First-principles data

| Formula | Space group | Functional | Result |
|---|---|---|---|
| Ge3S2Se4 | P3m1 | PBE+D3(BJ) | density 5.180 g/cm³; mean distance to the nearest neighbour 2.511 Å; lattice constant a 3.535 Å; lattice constant c 17.71 Å; mean distance from the Ge site to its 6 nearest neighbours 2.521 Å |
| Ni2InCrO5 | Cmcm | r2SCAN | largest spin moment on one atom 3.070 μB |
| DyEu4Tl2In | I4/mcm | PBE+U | lattice constant a 13.17 Å; lattice constant c 6.402 Å |
| GaBNP | Pmn21 | HSE06 | computed band gap 1.82 eV |